rhombohedral RuKF₆ (space group #166)
functional: r2SCAN
magnetization μ_0M (r2SCAN): 0.00 T

rhodochrosite (MnCO3) (space group R-3c)
functional: r2SCAN
magnetization μ_0M (r2SCAN): 0.00 T

alpha″-Fe₈N
functional: r2SCAN
magnetization μ_0M (r2SCAN): 2.43 T

Rb2ReI6 (space group Fm-3m)
functional: r2SCAN
magnetization μ_0M (r2SCAN): 0.00 T

tetragonal MnKAs (space group #129)
functional: r2SCAN
magnetization μ_0M (r2SCAN): 0.00 T

orthorhombic MnICl (space group #25)
functional: r2SCAN
magnetization μ_0M (r2SCAN): 0.00 T

tetragonal FeBiO₃
functional: r2SCAN
magnetization μ_0M (r2SCAN): 0.00 T

cubic Os₂Cd₂O₇ (space group #227)
functional: r2SCAN
magnetization μ_0M (r2SCAN): 0.00 T